{"compound": "(100) tetragonal HfAuAg surface", "space_group": "No. 129", "system": "5.1 Å film", "method": "HSE", "theoretical bandgap energy [eV]": 0.00}
{"compound": "monoclinic NaMg2AlSe3S", "space_group": "No. 8", "method": "GGA-PBEsol", "mean atomic volume [Å3/atom]": 25.1}
{"compound": "tetragonal Ti3TaCoAl5", "space_group": "No. 99", "system": "neutral aluminum on the titanium site (site 2 of 3), 40-atom cell", "method": "DFT-LDA", "DOS near EF (about ±0.4 eV) [states/eV per atom]": 0.693}
{"compound": "D022 VAl3", "system": "aluminum-site mercury (site 2 of 2), 1 in 27", "method": "GGA-PBEsol", "DOS near EF (about ±0.4 eV) [states/eV per atom]": 0.344}
{"compound": "Sb4Se3Te3", "space_group": "Cm", "method": "rev-vdW-DF2", "mean atomic volume [Å3/atom]": 30.0}
{"compound": "CsCl-type RuSi", "space_group": "Pm-3m", "system": "In substituting for Si, 1 in 16", "method": "SOGGA", "remark": "doubtful: it includes the strain energy of another functional's geometry", "substitution energy E_sub [eV]": 2.32}
{"compound": "(11-20) hexagonal Ru4Rh3Ni surface", "space_group": "No. 187", "system": "6.7 Å film", "method": "GGA-PBEsol", "E_surf [J/m²]": 3.30}
{"compound": "VMoB2", "space_group": "Pmc21", "method": "RPA@r2SCAN", "energy of mixing ΔE_mix (reference states: VB and MoB, both in space group Pnma) [meV atom⁻¹]": -22.30}
{"compound": "orthorhombic W2TiMoSi4", "space_group": "No. 25", "system": "neutral vacant silicon site (next to 4 Mo, 6 Si and 2 W), 32-atom cell, from the pure elements", "method": "HSE", "remark": "doubtful: it includes the strain energy of another functional's geometry", "formation energy [eV]": 3.14}
{"compound": "orthorhombic CuGa2AsTe2", "space_group": "No. 22", "method": "vdW-DF2", "mean atomic volume [Å3/atom]": 30.2}
{"compound": "MgO2", "space_group": "Pa-3", "system": "(110) surface, 5.1 Å film", "method": "r²SCAN", "ionisation energy [eV]": 4.98}
{"compound": "orthorhombic WCrO4", "space_group": "No. 65", "method": "GGA-PBEsol", "remark": "not the ground state", "total magnetic moment per atom [μB per atom]": 0.53}
{"compound": "tetragonal Ta4CoP", "space_group": "No. 124", "system": "phosphorus-site tellurium, 1 in 4", "method": "optB88-vdW", "DOS near EF (about ±0.4 eV) [states/eV per atom]": 0.701}
{"compound": "(10-10) hexagonal YCuPb surface", "space_group": "No. 186", "system": "3.9 Å film", "method": "r²SCAN", "work function φ [eV]": 4.05}
{"compound": "YCoRuGe2", "space_group": "I-4m2", "method": "PBEsol+SOC", "DOS near EF (about ±0.2 eV) [states/eV per atom]": 0.440}
{"compound": "L21 HfAu2In", "system": "indium-site tin, 1 in 8", "method": "r2SCAN+rVV10", "remark": "doubtful: it includes the strain energy of another functional's geometry", "substitution energy E_sub [eV]": 0.81}
{"compound": "Ta4CoAl", "space_group": "P4/mcc", "system": "neutral Co-on-Al antisite, 24-atom cell", "method": "r2SCAN+rVV10", "DOS near EF (about ±0.4 eV) [states/eV per atom]": 0.853}
{"compound": "trigonal Ta4NbCN4", "space_group": "No. 156", "system": "neutral vacant tantalum site (site 2 of 4), 40-atom cell, from the pure elements", "method": "HSE", "remark": "doubtful: it includes the strain energy of another functional's geometry", "formation energy [eV]": 4.44}
{"compound": "(110) cubic V3Mo surface", "space_group": "No. 225", "system": "4.2 Å film", "method": "WC", "DOS near EF (about ±0.2 eV) [states/eV per atom]": 1.657}
{"compound": "(11-20) trigonal GaAl3As2Sb2 surface", "space_group": "No. 156", "system": "6.3 Å film", "method": "HSE", "conduction band minimum below the vacuum level [eV]": 4.33}
{"compound": "δ′-NbN", "space_group": "P63/mmc", "system": "B substituting for N, 1 in 18", "method": "r²SCAN", "lattice parameter a [Å]": 2.987, "cell parameter along the c axis [Å]": 5.553, "mean distance between the dopant and its 6 nearest neighbours [Å]": 2.218, "change in average atomic volume [%]": 0.650}
{"compound": "TiVAs", "space_group": "P4/nmm", "method": "DFT-LDA", "DOS near EF (about ±0.2 eV) [states/eV per atom]": 0.834}
{"compound": "(110) beta-TaNO surface", "system": "3.5 Å film", "method": "GGA-PBEsol", "ionisation energy [eV]": 5.74}
{"compound": "orthorhombic PuOsB4", "space_group": "No. 65", "method": "HSE", "remark": "not the ground state", "total magnetic moment per atom [μB per atom]": 0.84}